compound & space group & functional & bulk modulus [GPa] \\
\hline
LiTh$_2$N$_3$ & Immm & PBEsol & 162 \\
La$_2$CoVO$_6$ & P2$_1$/c & r2SCAN & 158 \\
ordered Ba$_{0.875}$Ca$_{0.125}$O & Fm$\bar{3}$m & r2SCAN & 78 \\
BeSnP$_2$ & P$\bar{4}$m2 & r2SCAN+rVV10 & 82 \\
NaLiAl$_2$Te$_4$ & Pc & r2SCAN & 28 \\
MgV$_2$O$_4$ & I4$_1$/amd & r2SCAN & 177 \\
LiAcMo$_6$Se$_6$S$_2$ & P1 & r2SCAN+rVV10 & 82 \\
Ni$_{13}$Pd$_4$PtIn$_6$N$_4$ & Pmm2 & r2SCAN & 184 \\